First-principles data

* aqueous H2O2 + HCl oxidation of the Si–H bond of Si(OH)3-H, 3 extra explicit H2O, preassociated etchant at 1 mol/L, multistep oxidation: DLPNO-CCSD(T)/CBS//B3LYP-D4 plus ωB97M-V/SMD solvation (remark: this method missed its lab check) Gibbs free energy of association of the separated reactants into the reactant complex at 25 °C 18.0 kJ mol⁻¹, ΔG‡(TS1) relative to separated reactants (Si–O formation + 2 H transfers, 25 °C) 68.0 kJ mol⁻¹, Gibbs energy of the addition intermediate at 25 °C measured from the isolated reactants 47.5 kJ mol⁻¹, G(TS2) − G(separated reactants), H–O forming, Si–H breaking, O–O breaking, 2 H transfers, 25 °C 107.3 kJ mol⁻¹, Gibbs free energy of the product complex relative to the separated reactants at 25 °C -454.8 kJ mol⁻¹
* aqueous cleavage of the Si-O bond of SiF2-O in the ring SiF2O(SiH2O) (a cluster model of strained SiO2) by F⁻, associative pathway, 3 additional explicit waters, etchant concentration 1 mol/L: LC-ωPBE-D3(BJ)/SMD//B3LYP-D4 (remark: this method missed its lab check; rough, as its top isn't a saddle) Gibbs energy of activation at 25 °C taken as the largest increase from the reactants or any preceding minimum 36.5 kJ mol⁻¹, log10 of the per-bond transition state theory rate in s⁻¹ at 25 °C in 1 M etchant 6.4
* extra Tl atom in fluorosilicate glass (SiOF) with 7% F, in the 0 charge state, mean over the most stable site of each cell: r²SCAN (remark: this method missed its lab check; the glass is a bond-switching model) separation of the thallium atom from its closest neighbor 2.92 Å
* an O vacancy near the interface of Al2O3 on As-terminated In0.5Ga0.5As(001), 1.8 Å into the amorphous Al2O3 from interface 1, the upper As-terminated (001) face of In0.5Ga0.5As against Al2O3, total charge 0, reaction: the O vacancy + H2 → 2 H on its cations: HSE (remark: one path at one site in one model; an end point may not be fully relaxed; the path dips below its start; not checked against measurements) ΔE‡ (forward) 0.14 eV, ΔE = E_final − E_initial -1.64 eV
* low-density a-InGaZnO4 (ρ = 4.75 g/cm³), O atom (neighbours In at 2.08 Å (which has 5 O), In at 2.08 Å (5 O), In at 2.12 Å (5 O)), quenched sample no. 7, free of defects, convolved with a 1 eV broadening function, energies calibrated on the observed peak of ZnO: r²SCAN with half a core hole (remark: not checked against measurements; a learned potential made the glass) O K-edge absorption intensity at the top of peak 1 of 3 (as a cross section) 1.54 Mb, O K-edge absorption cross section at the 2nd of 3 peaks 0.83 Mb, O K-edge XAS peak height (absolute cross section, 3rd of 3 peaks) 0.56 Mb
* dissociation of adsorbed HCOOH to adsorbed COOH and H on Mo(110) with 2.3 preadsorbed acetylacetonate ligands per nm², 1.75 nm² cell, acac: acetylacetonate: r²SCAN+rVV10//rev-vdW-DF2 (remark: the same calculation in rev-vdW-DF2 missed its lab check on clean surfaces' barriers; the layer has a lower arrangement that the search missed; the saddle is mainly another motion than the bond's breaking; the clean surface's cell may differ in width) TS energy shift, covered minus clean surface, gas-referenced 0.31 eV
* amorphous indium tungsten oxide (In:W = 14:1 in atomic ratio) with interstitial hydrogen, structure 5, 156 atoms per cell: r²SCAN + transition-state theory (remark: a learned potential made the glass; the activation energy is too high, to judge by measurements on In-Ga-Zn oxides) activation energy Ea for diffusion of the defect with charge +1 between 100 and 400 °C 1.41 eV, log₁₀(D₀ / cm² s⁻¹) for charge state +1, 100–400 °C -0.8
* amorphous indium gallium oxide with an atomic In:Ga ratio of 3:1, In atom (bonded to 5 O and 1 H; to 6 O without the defect; 2.36 Å from the defect) (the lower in coupling of 2 such) at an O vacancy holding two H (charge +2; as one H on metal and a hydroxyl; the missing O was bonded to 2 In and 2 Ga; nearest metals Ga at 1.8 Å, In at 2.4 Å, Ga at 2.4 Å, In at 2.4 Å and Ga at 3.4 Å): LAK on r²SCAN geometries (remark: such values missed their lab check, which had only other elements; a learned potential made the glass) ¹¹⁵In quadrupolar coupling constant C_Q -275 MHz